Computed values

Q: What does r2SCAN give for the (100) Ba3IrO5 surface (space group Immm) (Ba3IrO5 termination above Ba3IrO5)?
A: The average surface stress (fxx + fyy)/2 (positive in tension) is 2.4 N/m.

Task: estimate the r²SCAN+rVV10 result for the (010) Ba2P7Br surface (space group P21/m) (half a plane of P termination above P, Ba2P3Br, P, 2 P and P).
Answer: average surface stress (fxx + fyy)/2 (positive in tension) 0.1 N/m

Q: What does r2SCAN give for the (1-21) Rb4CuSi2O7 surface (space group P-1) (O (out of SiO) termination above Si (out of SiO) and RbO)?
A: The average surface stress (fxx + fyy)/2 (positive in tension) is -0.3 N/m.

Q: What does r²SCAN+U give for the (001) brownmillerite Ca2MnFeO5 surface (2 O termination above O)?
A: The average surface stress (fxx + fyy)/2 (positive in tension) is 1.3 N/m.

Q: What does r2SCAN give for the (101) surface of Hf3NiSb7 (space group Pnma) (ending in Sb over Sb and Sb)?
A: The average surface stress (fxx + fyy)/2 (positive in tension) is 0.7 N/m.

Q: What does r2SCAN give for the (10-11) surface of Y5Sn3 (space group P63/mcm) (ending in Y over Sn)?
A: The average surface stress (fxx + fyy)/2 (positive in tension) is 0.7 N/m.

Q: What does r2SCAN give for the (10-10) C14 ZrOs2 surface (Zr2Os termination above 2 Os)?
A: The average surface stress (fxx + fyy)/2 (positive in tension) is 3.4 N/m.

Task: estimate the r²SCAN+rVV10 result for the (010) tetraindium tritelluride surface (space group Pnnm) (Te termination above In, In and Te).
Answer: average surface stress (fxx + fyy)/2 (positive in tension) 0.4 N/m

Task: estimate the r2SCAN result for the (001) surface of Ni2CuAl3 (space group P4/mmm) (ending in half a plane of Cu over Al).
Answer: average surface stress (fxx + fyy)/2 (positive in tension) 2.8 N/m

Task: estimate the r2SCAN result for the (01-12) TlAgO2 surface (space group R-3m) (O termination above TlAg).
Answer: average surface stress (fxx + fyy)/2 (positive in tension) 1.1 N/m

Q: What does r2SCAN give for the (210) Ta2Ge surface (space group Pnma) (Ge termination above Ta)?
A: The average surface stress (fxx + fyy)/2 (positive in tension) is 3.1 N/m.

Task: estimate the r²SCAN+rVV10 result for the (01-1) C28H28Cu2I2N6S2 surface (space group P-1) (2 H (out of C2H2) termination above 2 C (out of C2H2) and C2H2).
Answer: average surface stress (fxx + fyy)/2 (positive in tension) 0.1 N/m

Q: What does r2SCAN give for the (301) Co8Pd surface (space group I4/mmm) (Co8Pd termination above Co8Pd)?
A: The average surface stress (fxx + fyy)/2 (positive in tension) is 2.5 N/m.

Q: What does r2SCAN give for the (100) SrCa3Cu surface (space group P21/m) (Sr termination above Ca)?
A: The average surface stress (fxx + fyy)/2 (positive in tension) is -0.1 N/m.

Task: estimate the r²SCAN+rVV10 result for the (130) BaCaMnTe3 surface (space group Cmcm) (Mn termination above Ba).
Answer: average surface stress (fxx + fyy)/2 (positive in tension) 0.4 N/m

Task: estimate the r²SCAN+rVV10 result for the (101) CuZn2GaTe4 surface (space group I-42m) (half a plane of Cu termination above Te).
Answer: average surface stress (fxx + fyy)/2 (positive in tension) 0.0 N/m

Q: What does r2SCAN give for the (001) LaFe2P2 surface (space group I4/mmm) (half a plane of La termination above P)?
A: The average surface stress (fxx + fyy)/2 (positive in tension) is -0.1 N/m.

Task: estimate the r²SCAN+U result for the (011) kotoite-type cobalt orthoborate surface (O termination above CoO).
Answer: average surface stress (fxx + fyy)/2 (positive in tension) 0.2 N/m

Q: What does r2SCAN give for the (100) CaLaPdAu surface (space group Amm2) (half a plane of CaPd termination above LaAu)?
A: The average surface stress (fxx + fyy)/2 (positive in tension) is 0.6 N/m.

Task: estimate the r²SCAN+rVV10 result for the (20-1) Au3Sn2Sb2 surface (space group C2/m) (Sn termination above AuSb).
Answer: average surface stress (fxx + fyy)/2 (positive in tension) 0.9 N/m

Task: estimate the r2SCAN result for the (0001) surface of SrPt2Al (space group R-3m) (ending in half a plane of Al over Sr).
Answer: average surface stress (fxx + fyy)/2 (positive in tension) 1.9 N/m

Task: estimate the r2SCAN result for the (010) La3RuSi3 surface (space group C2/m) (La3RuSi3 termination above La3RuSi3).
Answer: average surface stress (fxx + fyy)/2 (positive in tension) 1.6 N/m

Q: What does r2SCAN give for the (100) Sr2PtIn2 surface (space group C2/m) (In termination above Sr and In)?
A: The average surface stress (fxx + fyy)/2 (positive in tension) is -0.1 N/m.

Task: estimate the r²SCAN+rVV10 result for the (001) surface of Ba2CaIn2P4 (space group C2/m) (ending in Ba over P) (remark: The ionisation energy lies outside the usual range, so it may be wrong).
Answer: average surface stress (fxx + fyy)/2 (positive in tension) -0.9 N/m